Calculated properties

an O vacancy near the interface of amorphous ZrO2 on amorphous Al2O3, 1.1 Å into the amorphous Al2O3 from interface 2, at a site bonded to 2 Al + 1 Zr / DFT-r2SCAN (remark: one site in one model; a metastable level in HSE06; the same calculation in HSE06 missed its lab check) / (+1/0) charge transition level above the VBM of amorphous ZrO₂ 3.02 eV